At the PET-OMAD-S (machine-learned potential) level, ordered CdSnS0.5Te1.5 (P4/mmm) shows an elastic tensor component C44 of 13.65 GPa, a Poisson's ratio (Voigt–Reuss–Hill average) of 0.307, an isotropic aggregate V_P of 3.422 km/s, a v_t (polycrystal) of 1.804 km/s and an elastic-constant Debye temperature T_D of 200.1 K.
According to MACE-MPA-0 (machine-learned potential), Ta3WSi2C6 (P3m1) has an elastic tensor component C44 of 41.55 GPa, a Poisson's ratio (Voigt–Reuss–Hill average) of 0.363, an isotropic aggregate V_P of 5.253 km/s, a v_t (polycrystal) of 2.436 km/s and an elastic-constant Debye temperature T_D of 350.5 K.
According to PET-OMat-S (machine-learned potential), PbFe7 (I4/mmm) has an elastic tensor component C44 of 86.72 GPa, a Poisson's ratio (Voigt–Reuss–Hill average) of 0.303, an isotropic aggregate V_P of 4.505 km/s, a v_t (polycrystal) of 2.394 km/s and an elastic-constant Debye temperature T_D of 338.2 K.
At the vdW-DF3-opt2 level, Sn2Rh (Fm-3m) shows an elastic tensor component C44 of 28.38 GPa, a Poisson's ratio (Voigt–Reuss–Hill average) of 0.368, an isotropic aggregate V_P of 4.085 km/s, a v_t (polycrystal) of 1.865 km/s and an elastic-constant Debye temperature T_D of 225.3 K.
At the MACE-MPA-0 (machine-learned potential) level, Al2CuO4 (P-42m) shows an elastic tensor component C44 of 51.53 GPa and a Poisson's ratio (Voigt–Reuss–Hill average) of 0.320.
According to PET-OMat-S (machine-learned potential), Ti2Ir2Co2CdGa (P-4m2) has an elastic tensor component C44 of 98.59 GPa, a Poisson's ratio (Voigt–Reuss–Hill average) of 0.368, an isotropic aggregate V_P of 4.803 km/s, a v_t (polycrystal) of 2.194 km/s and an elastic-constant Debye temperature T_D of 303.3 K.
According to PET-MAD-S 1.6 (machine-learned potential), BiKSeTe (R3m) has an elastic tensor component C44 of 19.26 GPa, a Poisson's ratio (Voigt–Reuss–Hill average) of 0.262, an isotropic aggregate V_P of 3.017 km/s, a v_t (polycrystal) of 1.714 km/s and an elastic-constant Debye temperature T_D of 175.3 K.
At the MACE-MPA-0 (machine-learned potential) level, Ga10CoLa2 (I4/mmm) shows an elastic tensor component C44 of 6.16 GPa and a Poisson's ratio (Voigt–Reuss–Hill average) of 0.377.
At the SevenNet-0 (machine-learned potential) level, InPbAsSe (R3m) (remark: doubtful: the cell is unstable against strain in DFT) shows an elastic tensor component C44 of 5.16 GPa, a Poisson's ratio (Voigt–Reuss–Hill average) of 0.390, an isotropic aggregate V_P of 2.639 km/s, a v_t (polycrystal) of 1.121 km/s and an elastic-constant Debye temperature T_D of 116.2 K.
At the SevenNet-l3i5 (machine-learned potential) level, CdNi5P (P4/mmm) (using the Ni5InP cell parameters) shows an elastic tensor component C44 of 49.11 GPa, a Poisson's ratio (Voigt–Reuss–Hill average) of 0.361, an isotropic aggregate V_P of 5.308 km/s, a v_t (polycrystal) of 2.475 km/s and an elastic-constant Debye temperature T_D of 357.9 K.
At the PET-OMAD-S (machine-learned potential) level, Sc2Y2Ge2N (I4/mmm) shows an elastic tensor component C44 of 46.24 GPa, a Poisson's ratio (Voigt–Reuss–Hill average) of 0.225, an isotropic aggregate V_P of 5.783 km/s, a v_t (polycrystal) of 3.446 km/s and an elastic-constant Debye temperature T_D of 422.6 K.
According to SevenNet-l3i5 (machine-learned potential), NaLiAgF6 (P-31c) has an elastic tensor component C44 of 14.22 GPa, a Poisson's ratio (Voigt–Reuss–Hill average) of 0.328, an isotropic aggregate V_P of 3.573 km/s, a v_t (polycrystal) of 1.808 km/s and an elastic-constant Debye temperature T_D of 251.7 K.
At the MACE-MPA-0 (machine-learned potential) level, ordered Ga0.6Al0.4P0.2Sb0.8 (R3m) shows an elastic tensor component C44 of 24.01 GPa, a Poisson's ratio (Voigt–Reuss–Hill average) of 0.289, an empirical Vickers hardness estimate of 4.028 GPa, an isotropic aggregate V_P of 4.415 km/s, a v_t (polycrystal) of 2.404 km/s and an elastic-constant Debye temperature T_D of 262.6 K.
At the MACE-MPA-0 (machine-learned potential) level, Nb2RhCo3 (R-3m) shows an elastic tensor component C44 of 76.23 GPa, a Poisson's ratio (Voigt–Reuss–Hill average) of 0.353, an isotropic aggregate V_P of 5.893 km/s, a v_t (polycrystal) of 2.812 km/s and an elastic-constant Debye temperature T_D of 395.8 K.
At the MACE-MPA-0 (machine-learned potential) level, FeMo4 (I4/m) shows an elastic tensor component C44 of 82.96 GPa, a Poisson's ratio (Voigt–Reuss–Hill average) of 0.336, an isotropic aggregate V_P of 6.025 km/s, a v_t (polycrystal) of 2.996 km/s and an elastic-constant Debye temperature T_D of 405.5 K.
At the PET-OMat-S+D3(BJ) (machine-learned potential) level, BiGaNi2Hf2 (P-4m2) (using the Hf2Pt2GaBi cell parameters) shows an elastic tensor component C44 of 50.86 GPa, a Poisson's ratio (Voigt–Reuss–Hill average) of 0.184, an isotropic aggregate V_P of 3.699 km/s, a v_t (polycrystal) of 2.302 km/s and an elastic-constant Debye temperature T_D of 274.9 K.
According to SevenNet-l3i5 (machine-learned potential), Pb3F4Br2 (P-3m1) has an elastic tensor component C44 of 0.78 GPa and a Poisson's ratio (Voigt–Reuss–Hill average) of 0.312.
According to MACE-MPA-0 (machine-learned potential), Ti3Mo2Ru5 (P4/mmm) has an elastic tensor component C44 of 85.32 GPa, a Poisson's ratio (Voigt–Reuss–Hill average) of 0.332, an isotropic aggregate V_P of 6.326 km/s, a v_t (polycrystal) of 3.174 km/s and an elastic-constant Debye temperature T_D of 433.0 K.
According to PET-OMat-S (machine-learned potential), Rh2Pt3Cu2 (R3m) has an elastic tensor component C44 of 64.21 GPa, a Poisson's ratio (Voigt–Reuss–Hill average) of 0.334, an isotropic aggregate V_P of 4.491 km/s, a v_t (polycrystal) of 2.245 km/s and an elastic-constant Debye temperature T_D of 309.3 K.
According to SevenNet-0 (machine-learned potential), CuZn3Ir4V4 (I4mm) has an elastic tensor component C44 of 52.54 GPa, a Poisson's ratio (Voigt–Reuss–Hill average) of 0.400, an isotropic aggregate V_P of 4.455 km/s, a v_t (polycrystal) of 1.822 km/s and an elastic-constant Debye temperature T_D of 258.4 K.
At the PET-OMat-S (machine-learned potential) level, Ni3Fe (I4/mmm) (on the lattice of Ni3Sn) shows an elastic tensor component C44 of 81.53 GPa, a Poisson's ratio (Voigt–Reuss–Hill average) of 0.250, an isotropic aggregate V_P of 4.649 km/s, a v_t (polycrystal) of 2.683 km/s and an elastic-constant Debye temperature T_D of 378.0 K. Experimentally, unstrained Ni3Fe (phase not stated) has a Debye temperature of 400 K (calorimetric, approximate value, specific heat).
According to MACE-MPA-0+D3(BJ) (machine-learned potential), TiNBr (R-3m) has an elastic tensor component C44 of 4.21 GPa and a Poisson's ratio (Voigt–Reuss–Hill average) of 0.359.
At the PBEsol level, Al6Ga2Mn (P-62m) shows an elastic tensor component C44 of 33.52 GPa, a Poisson's ratio (Voigt–Reuss–Hill average) of 0.291, an isotropic aggregate V_P of 6.015 km/s, a v_t (polycrystal) of 3.268 km/s and an elastic-constant Debye temperature T_D of 434.2 K.
At the MACE-MPA-0 (machine-learned potential) level, CrTi4N5 (I4/mmm) shows an elastic tensor component C44 of 104.0 GPa, a Poisson's ratio (Voigt–Reuss–Hill average) of 0.259, an isotropic aggregate V_P of 8.771 km/s, a v_t (polycrystal) of 5.005 km/s and an elastic-constant Debye temperature T_D of 785.0 K.